r2SCAN meta-GGA gives Gd2AgIn3 in Pmm2 a ρ_calc of 8.57 g/cm³, an energy above the lowest-energy combination of other phases of 10 meV per atom, a cohesive energy E_c of 3.55 eV per atom and a DOS at E_F of 0.34 per eV per atom.